Simulation summary

rhombohedral AuBa2N (11-20) surface in R-3m, thickness t = 18.0 Å
functional: HSE06
mean nearest-neighbour distance: 2.817 Å
film thickness (nucleus to nucleus): 17.12 Å
shortest interatomic distance: 2.489 Å

monoclinic BaO6V2 (010) surface in P21/c, thickness t = 10.6 Å
functional: r²SCAN
mean nearest-neighbour distance: 1.818 Å
film thickness (nucleus to nucleus): 10.01 Å
shortest interatomic distance: 1.623 Å

rhombohedral CoSe in R-3m, 2D slab, 2 ML
functional: r²SCAN+rVV10
mean nearest-neighbour distance: 2.263 Å
thickness t measured between outermost atomic centres: 9.235 Å
mean interlayer distance: 6.184 Å

orthorhombic BaIn5Ir2 (010) surface in Immm, thickness t = 11.8 Å
functional: r²SCAN
mean nearest-neighbour distance: 2.749 Å
film thickness (nucleus to nucleus): 10.74 Å
shortest interatomic distance: 2.576 Å